First-principles data

monoclinic Ta5Ni (space group C2/m, #12), (100) slab, spin polarization neglected
functional: r2SCAN meta-GGA
E_surf: 2.75 J m⁻²

tetragonal Fe5Pt4 (space group I4/mmm, #139), (103) slab
functional: r2SCAN meta-GGA
E_surf: 2.27 J m⁻²

triclinic La17Sc6SbO36 (space group P1, #1), (001) slab
functional: r2SCAN meta-GGA
E_surf: 0.91 J m⁻²

tetragonal Co4Pt (space group I4/m, #87), (101) slab
functional: r2SCAN+rVV10
E_surf: 2.63 J m⁻²

orthorhombic La5RuPb2 (space group Pbam, #55), (010) slab
functional: r2SCAN+rVV10
E_surf: 0.99 J m⁻²

Cs2NaGdI6 (space group Fm-3m), (100) surface
functional: r2SCAN meta-GGA
E_surf: 0.14 J m⁻²

C6O2N4F6 (space group P21/c), (110) surface
functional: r2SCAN+rVV10
E_surf: 0.14 J m⁻²

Co4RuGa (space group C2/m), (11-2) surface
functional: r2SCAN meta-GGA
E_surf: 2.13 J m⁻²